- amorphous gallium-zinc oxide (1:5 Ga:Zn), O atom (bonded to 4 Zn; 3.05 Å from the defect) at an O vacancy holding one H (charge +1; as H on metal; the missing O was bonded to 1 Ga and 3 Zn; nearest metals Zn at 1.9 Å, Ga at 2.0 Å, Zn at 2.0 Å, Zn at 2.4 Å and Zn at 3.1 Å): DFT (r2SCAN) (remark: not checked against measurements; a learned potential made the glass; without the cell's charged background, about 0.2 eV higher per unit of positive charge; with the core hole its sign may differ) O 1s binding energy shift in the initial-state approximation, relative to the O mean in the pristine film 0.67 eV, initial-state chemical shift of the O 1s XPS binding energy from the same atom's defect-free value 0.13 eV
- O vacancy near the a-Al2O3/ZnO(11-20) interface, 5.5 Å deep in ZnO, measured from interface 1, 4-fold coordinated by Zn: hybrid DFT (HSE06) (remark: one site in one model; a metastable level; this method missed its lab check) defect transition level (+2/+1) above E_V of ZnO 1.89 eV, thermodynamic transition level (+2/+1), energy below the conduction band edge of ZnO 0.63 eV, (+2/+1) charge transition level above the a-Al2O3 VBM 1.66 eV, E_CBM(a-Al2O3) − ε(+2/+1) 3.78 eV, defect transition level (+1/0) above E_V of ZnO 1.37 eV, thermodynamic transition level (+1/0), energy below the conduction band edge of ZnO 1.15 eV
- RuAl(110), terrace coverage 1.0 F/nm², etch step *RuF4 + *F → RuF5(g) (the Ru is an adatom, and takes F from the terrace), cell area 1.00 nm²: RPBE//r²SCAN+rVV10 (remark: not checked against measurements; its electronic state is in doubt; r2SCAN+rVV10's magnetism here may be an artefact; the open-shell product is less sure) reaction energy to the separated products 4.45 eV, E_des of the product from its lowest-energy adsorbed state found 3.64 eV
- clean rutile SnO2(110), ordered monolayer of the sulfonic acid C6H6O3S (R-SO3H → RSO3* + H*, R = phenyl, H* on a surface anion), molecules packed at 4.66 per nm², 2 to a cell: optB88-vdW on rev-vdW-DF2 geometries (remark: not checked against measurements; sensitive to the slab's thickness; not every molecule is bonded to the surface) SAM formation energy per molecule vs the unfunctionalized surface and gas-phase precursor (negative if exothermic) -2.48 eV